Calculations on a zirconium atom occupying an arsenic lattice site (Zr_{As}) in alpha-arsenic(III) telluride (C2/m) (on the 4i site with 6 Te neighbours at a mean 2.87 Å) with r2SCAN+rVV10 with HSE06 band edges (remark: a charge may not be stable; a further charge may be stable; this method missed its lab check) yield a highest stable charge q of 1 e and a lowest stable charge state of -1 e.

With HSE, we obtain for a silver interstitial defect (Agᵢ) in diamond-cubic germanium (remark: a lower state may be missing; this method missed its lab check) a highest stable charge q of 1 e and a lowest stable charge state of 0.00 e.

With DD-RSH-CAM, we obtain for a tungsten atom occupying a cerium lattice site (W_{Ce}) in ceria (cerium(IV) oxide) (remark: a further charge may be stable) a highest stable charge q of 2 e and a lowest stable charge state of 0.00 e.

With r2SCAN+rVV10 with HSE06 band edges, we obtain for a cobalt atom occupying a germanium lattice site (Co_{Ge}) in alpha-germanium monotelluride (remark: this method missed its lab check) a highest stable charge q of 0.00 e.

Calculations on a tungsten atom occupying a zirconium lattice site (W_{Zr}) in ordered Hf₀.₅Zr₀.₅O₂ (P1̄) (an ordered alloy) with DD-RSH-CAM yield a highest stable charge q of 2 e.

Calculations on a cobalt interstitial defect (Coᵢ) in diamond cubic silicon with DD-RSH-CAM (remark: a lower state may be missing; this method missed its lab check) yield a highest stable charge q of 1 e and a lowest stable charge state of 0.00 e.

With HSE, we obtain for a ruthenium interstitial defect (Ruᵢ) in c-boron phosphide (remark: a lower state may be missing; this method missed its lab check) a highest stable charge q of 1 e and a lowest stable charge state of -1 e.

Calculations on the opposite-side Se divacancy in free-standing 1T-phase monolayer SnSe₂ with dielectric-dependent range-separated hybrid r2SCAN yield a highest accessible stable charge state q of 2 e and a most negative stable charge state of 0.00 e.